First-principles data

CuAu-ordered Ga0.5Al0.5As
functional: PBE0@PBE
calculated band gap: 2.5 eV

GaS in P63/mmc, started as wurtzite
functional: PBE+D4
calculated band gap: 0.0 eV
observed: GaS (phase not stated): band gap 2.5 eV (indirect, bulk)

ordered WS1.25Te0.75 in Cm, no. 8, under biaxial strain of -3.6% in the (100) plane
functional: optB88-vdW
remark: doubtful: the gap is so narrow that the bands may be crossed or inverted
calculated band gap: 0.1 eV

Sr2ZrSnO6 in I4/m, on the lattice of Ba2ZrSnO6
functional: mBJ
calculated band gap: 4.6 eV

CdCo2MgO4 in R3m, no. 160
functional: DFT-PBEsol
calculated band gap: 0.0 eV

BNaO2 in P21/c, no. 14
functional: TPSS
calculated band gap: 4.9 eV

ordered ZnTe0.75Se0.25 in P-43m, no. 215
functional: DFT-PBEsol
calculated band gap: 1.0 eV

CrF12K4Pt in R-3m, no. 166, under biaxial strain of +1.5% in the (0001) plane
functional: HSEsol
calculated band gap: 0.0 eV